Simulation summary

- clean (110) surface of tungsten, tetrakis(tert-butoxo)hafnium adsorbed on a full inhibitor layer of acetic acid (bound by AcOH → C2H3O2* + ½ H2; 7.4 per nm²), 1.48 nm² supercell: r²SCAN+rVV10 closest H···H contact between the adsorbed molecule and the inhibitor layer 2.11 Å, z(Hf, precursor) − z(top heavy atom, undisturbed layer) 4.4 Å, sum of the Bader net atomic charges over the adsorbed molecule 0.01 e
- bare Ru(0001), tetrakis(ethylmethylamido)hafnium adsorbed on a full inhibitor layer of butanethiol (bound by BuSH → C4H9S* + ½ H2; 5.7 per nm²), less one molecule per cell,, 1.57 nm² cell: r²SCAN+rVV10 closest H···H contact between the adsorbed molecule and the inhibitor layer 2.24 Å, z(Hf, precursor) − z(top heavy atom, undisturbed layer) 3.2 Å, sum of the Bader net atomic charges over the adsorbed molecule 0.01 e
- bare Cu(111), (cyclopentadienyl)tris(dimethylamido)hafnium adsorbed on a full inhibitor layer of hexanethiol (bound by HexSH → C6H13S* + ½ H2; 6.1 per nm²), less one molecule per cell,, 1.48 nm² cell: r²SCAN+rVV10 closest H···H contact between the adsorbed molecule and the inhibitor layer 2.15 Å, z(Hf, precursor) − z(top heavy atom, undisturbed layer) 3.2 Å, sum of the Bader net atomic charges over the adsorbed molecule 0.01 e